Ca1 Si2 Zn2 (space group P6₃/mmc) | HISS (remark: doubtful) | N(E) within ~0.2 eV of E_F: 0.346 states/eV per atom
Al2 Ga2 In3 P7 (space group I4̄m2) | HSE06 | calculated E_gap: 2.1 eV
Ba3 O9 Sc2 Zr1 (space group P3̄m1), +4.5% (112̄0) biaxial strain, out-of-plane dimension fixed | r2SCAN | N(E) within ~0.4 eV of E_F: 0.825 states/eV per atom | ⟨σ_∥⟩ (tension positive): 11.46 GPa
Be2 Mg1 S2 Se1 (space group Cc), [001] axis strained uniaxially by -2.4% | SG4 | strain energy: 2.979 meV atom⁻¹ | uniaxial normal stress (compression negative): -2.217 GPa